| compound | space group | functional | result |
|---|---|---|---|
| C10H10Br4Cl2N2O2U | P-1, No. 2 | r2SCAN+rVV10 | mean Bader charge on nitrogen atoms -1.34 e; mean Bader charge on hydrogen atoms 0.22 e; mean Bader charge on uranium atoms 2.77 e; mean Bader charge on carbon atoms 0.24 e; mean Bader charge on oxygen atoms -0.94 e; mean Bader charge on bromine atoms -0.63 e |
| Sr6CuAg2 | C2/m, No. 12 | r2SCAN | abs. cross section per particle volume (small sphere in water, 400–700 nm) 61 μm²/μm³; abs. cross section per particle volume (small sphere in water, 700–1350 nm) 5.9 μm²/μm³ |
| Fe5Pt6Ge | Immm, No. 71 | r2SCAN | unsigned on-site spin magnetic moment (Fe, w/ SOC) 3.27 μB; unsigned on-site spin magnetic moment (Pt, w/ SOC) 0.33 μB; net μ_spin (SOC) 17.74 μB per formula unit |
| C7H6CoN4 | C2/c | r2SCAN+rVV10 | ⟨V_Bader⟩(Co) 12.3 Å³; ⟨V_Bader⟩(C) 10.6 Å³; ⟨V_Bader⟩(N) 12.8 Å³; ⟨V_Bader⟩(H) 7.1 Å³ |
| NaBaUCl6 | P-31c, No. 163 | r2SCAN+U | U local moment 2.72 μB |
| Ag2Au9Al4 | P-3m1 | r2SCAN | mean Bader charge on silver atoms 0.18 e; mean Bader charge on gold atoms -0.89 e; mean Bader charge on aluminum atoms 1.91 e |
| Pa2Se2S | R-3m, No. 166 | r2SCAN+rVV10 | density of states at the Fermi energy including spin-orbit interaction 0.83 per eV per atom |
| CaSnGe | Cmcm, No. 63 | r2SCAN | electric field gradient (EFG) V_zz at calcium nuclei -0.96 ×10²¹ V/m²; asymmetry parameter η of the Ca EFG tensor 0.44; Ca NQCC (absolute value) 0.949 MHz; frequency of the uppermost Ca NQR line 0.199 MHz; electric field gradient (EFG) V_zz at tin nuclei -2.22 ×10²¹ V/m²; asymmetry parameter η of the Sn EFG tensor 0.56 |
| ScZrPdPt | F-43m | r2SCAN | λ_dip (reflectance) 440 nm; reflectivity at the bottom of the spectral dip 20 % |
| Na2TlMnCl6 | R3 | HSE06 | calculated direct gap E_g^dir 1.31 eV; calculated band gap with SOC 1.07 eV |
| Zr2TiPd4P4 | Pm, No. 6 | r2SCAN | DOS at E_F 0.12 per eV per atom |
| cubic perovskite CaNiH3 | - | r2SCAN | average interband dielectric loss factor ε″ over the 800–2500 nm band 5.4 |